DFT results

formula	symmetry	case	method	remark	result
orthorhombic EuZnIn	Imm2, no. 44	+1.6% equibiaxial strain in (001), other strain components zero	HSE	-	DOS near E$_F$ (about ±0.2 eV) 0.304 states/eV per atom; spin polarization ratio near the Fermi energy 31.46 %; largest local magnetic moment (spin contribution) 7.044 μB; E(ε) − E(0) 3.956 meV per atom; ⟨σ$_∥$⟩ (tension positive) 1.417 GPa
D022 VAl$_3$	-	-1% (110) biaxial strain	HSE	-	DOS near E$_F$ (about ±0.2 eV) 0.110 states/eV per atom; E(ε) − E(0) 3.199 meV per atom; ⟨σ$_∥$⟩ (tension positive) -3.603 GPa
monoclinic Mn$_4$CoIr$_7$	C2, no. 5	constrained to the Ru$_4$CoIr$_7$ lattice	GGA-PBEsol	doubtful	DOS near E$_F$ (about ±0.4 eV) 1.131 states/eV per atom; spin polarization ratio near the Fermi energy 9.37 %; largest local magnetic moment (spin contribution) 2.261 μB
rhombohedral Ta$_3$Ti$_5$	R32, no. 155	-	r²SCAN	-	atomic volume 17.6 Å³/atom
rhombohedral ordered AlP$_{0.8}$Sb$_{0.2}$	R3m, no. 160	-	GGA-PBEsol	-	DOS near E$_F$ (about ±0.2 eV) 0.060 states/eV per atom
Ir7RhNi2	P3m1	-	GGA-PBEsol	-	DOS near E$_F$ (about ±0.2 eV) 1.376 states/eV per atom
tetragonal MgZn$_4$S$_4$Te	I$\bar{4}$m2, no. 119	-	MACE-MPA-0 (machine-learned potential)	-	lowest ω$_{opt}$(Γ) (< 0 if imaginary) 40.50 1/cm
tetragonal Sr$_2$RhCdN	P4/mmm, no. 123	constrained to the Sr$_2$RhZnN lattice	GGA-PBEsol	-	mean NN distance 2.472 angstrom; mean distance d$_{avg}$ of the 8 nearest atoms from the Cd site 3.263 angstrom
cubic RuPtPdCu	F$\bar{4}$3m, no. 216	-	GGA-PBEsol	-	atomic volume 14.0 Å³/atom
InSbTe2	P4/mmm	-	GAM	without LO-TO splitting	top zone-centre optical mode 93 1/cm
monoclinic Co$_3$PdGe$_4$	C2/m, no. 12	-	GGA-PBEsol	-	E$_f$ -0.29 eV/atom
monoclinic Ba$_4$AlInSn$_2$As$_2$	Pm, no. 6	-	PET-OMAD-S (machine-learned potential)	-	E$_f$ -0.73 eV/atom